Q: What does r2SCAN+rVV10 give for SrAg2SiS4 (space group I222, No. 23)?
A: The volume is 21.6 Å³/atom.

Task: estimate the DFT-r2SCAN result for the (010) Mg3ZnS4 surface (space group Pmn2_1, No. 31).
Answer: surface energy 0.55 J/m2

Task: estimate the DFT-r2SCAN result for Sr3Ti3O8 (space group C2/m, No. 12).
Answer: bulk modulus 150 GPa

Task: estimate the DFT-r2SCAN result for the (211) ZrRh3B surface (space group Pm-3m, No. 221).
Answer: surface energy 2.38 J/m2

Task: estimate the r2SCAN+U result for PbNi6Mn2Te3O18 (space group P6_3/m, No. 176).
Answer: formation energy -1.42 eV/atom

Task: estimate the DFT-HSE06 result for MnBO3 (space group C2/c, No. 15).
Answer: calculated band gap 2.59 eV

Task: estimate the DFT-r2SCAN result for Yb2Fe3O7 (space group P63/mmc).
Answer: largest atomic moment 3.71 μB, magnetisation 0.00 T, size of the spin polarisation at Fermi level 0.00 % and lead of parallel spins over the best other order -62 meV per magnetic atom

Task: estimate the DFT-r2SCAN result for LiPdCu (space group P3m1, No. 156).
Answer: shear modulus 36 GPa and Young's modulus 96 GPa

Task: estimate the DFT-r2SCAN result for Ti5NbIr6 (space group Immm).
Answer: density 13.72 g/cm³, energy above competing phases -21 meV/atom, cohesive energy 6.96 eV/atom and states at Fermi level 0.49 per eV per atom

Q: What does DFT-PBEsol give for MoGe2 (space group Pnma)?
A: The bulk modulus is 176 GPa.

Q: What does DFT-r2SCAN give for BaCu2Ga3 (space group Cmcm, No. 63)?
A: The volume is 18.6 Å³/atom.

Task: estimate the DFT-r2SCAN result for the (110) zinc-blende BeS surface (space group F-43m, No. 216).
Answer: semilocal ionisation energy 6.71 eV and semilocal electron affinity 3.12 eV

Q: What does r2SCAN+rVV10 give for VS2 (space group R3m, No. 160)?
A: The volume is 17.6 Å³/atom.

Task: estimate the DFT-r2SCAN result for Cr2MnFeAl2 (space group P4mm, No. 99).
Answer: magnetic moment 1.07 μB/atom

Task: estimate the DFT-r2SCAN result for Fe3Ni (space group Cmmm, No. 65).
Answer: magnetic moment 2.21 μB/atom

Task: estimate the r2SCAN+rVV10 result for ZrI2 (space group Pmn21).
Answer: density 5.90 g/cm³, energy above competing phases -49 meV/atom and cohesive energy 3.98 eV/atom